{"compound": "C₂H₆/Mo(321)", "method": "RPBE//rev-vdW-DF2", "remark": "the same calculation in rev-vdW-DF2 missed its lab check", "binding energy to the surface (negative if bound) [eV]": 0.14, "energy of formation from CH₄(g) and H₂(g) [eV]": 0.97}
{"compound": "SiH3(NMe2) adsorbed on bare bixbyite Y2O3(111)", "system": "coverage 0.52 per nm², intact", "method": "r2SCAN+rVV10", "remark": "not checked against measurements", "ΔE_ads (negative means binding) [eV]": -1.80}
{"compound": "SiBr₃CH₃ adsorbed on Si-terminated t-WSi₂(112)", "method": "rev-vdW-DF2", "remark": "this method missed its lab check", "binding energy to the surface (negative if bound) [eV]": -0.52, "ΔE_form (ref. CH₄(g), SiH₄(g), HBr(g), H₂(g)) [eV]": -2.77}
{"compound": "Zr(NEt2)4 adsorbed on α-cristobalite SiO2(101) with 4.9 single silanols per nm²", "system": "coverage 0.61 per nm², intact", "method": "RPBE-D3//r2SCAN+rVV10", "remark": "the same calculation in r2SCAN+rVV10 missed its lab check; at best metastable, as a reacted form is lower in r2SCAN+rVV10", "ΔE_ads (negative means binding) [eV]": -1.10}
{"compound": "AlH3(NMe3) adsorbed on bare NiSi(010), in the setting Pnma, whose b is the shortest axis", "system": "coverage 0.89 per nm², intact", "method": "r2SCAN+rVV10", "remark": "not checked against measurements; the thin slab distorts; the surface is metastable, as it has a lower form; at best metastable, as a reacted form is lower in r2SCAN+rVV10", "ΔE_ads (negative means binding) [eV]": -2.44}
{"compound": "trimethyl(pyrrolidino)silane adsorbed on bare Ru(0001)", "system": "coverage 0.99 per nm², intact", "method": "rev-vdW-DF2", "remark": "the same calculation in r2SCAN+rVV10 missed its lab check", "ΔE_ads (negative means binding) [eV]": -1.20}
{"compound": "AlHMe2 adsorbed on hydroxylated monoclinic ZrO2(-111), with 4.5 bridging OH per nm²", "system": "coverage 0.75 per nm², intact", "method": "rev-vdW-DF2//r2SCAN+rVV10", "remark": "not checked against measurements; counts from the monomer, though the vapour can be largely dimers; a bond of the surface opens", "ΔE_ads (negative means binding) [eV]": -2.28}
{"compound": "CH₃ on Al/Sc-terminated Al₃Sc(111) with 13.8 preadsorbed Al atoms/nm²", "system": "1.16 nm² cell", "method": "rev-vdW-DF2", "remark": "this method missed its lab check on clean surfaces", "binding energy to the surface (negative if bound) [eV]": -2.05, "change in E_ads with respect to the pristine surface (positive = less strongly bound) [eV]": 0.12}